DFT results

* monoclinic CoSi (P21/c), (010) face, 8.7 Å film: PBEsol density of states within about 0.2 eV of the Fermi level 0.556 states/eV per atom